Computed values

Crystal & Space group & System & Method & Perpendicular strain ε$_⊥$ along the (001) normal [%] \\
\hline
BaHf2O6Sr & #123 & biaxial ε_∥ = +1.5%, (001) plane & DFT-PBEsol & -0.641 \\
tetragonal ZrO$_2$ & - & (001) biaxial strain, ε = -3.6% & DFT-PBE & 1.946 \\
Ti7C3N4 & I4mm & +2% biaxial strain in the (001) plane & DFT-PBEsol & -0.847 \\
TiVSiGe & #25 & (001) biaxial strain, ε = +3.6% & DFT-PBE & -3.728 \\
RuPdZnPb & P4mm & +1.6% biaxial strain in the (001) plane & DFT-PBEsol & -1.621 \\
Mn2SSe & P4mm & +1.5% biaxial strain in the (001) plane & rVV10 & -1.591 \\
HfZr3O8 & P-4m2 & -0.75% biaxial strain in the (001) plane & DFT-PBEsol & 0.332 \\
argutite (GeO$_2$) & - & (001) biaxial strain, ε = +2.25% & DFT-PBE & -1.239 \\
CuSn3O4 & P4mm & +1.6% biaxial strain in the (001) plane & r2SCAN+D3(BJ) & -1.654 \\
tetragonal perovskite SrRuO$_3$ & #140 & (001) biaxial strain, ε = +1.5% & DFT-PBEsol & -1.339 \\
Fe$_2$ZrSi$_2$ & #139 & (001) biaxial strain, ε = +1.2% & DFT-PBEsol & -1.260 \\
HfSnSi$_2$O$_8$ & #119 & (001) biaxial strain, ε = -3.6% & DFT-PBE & 2.665 \\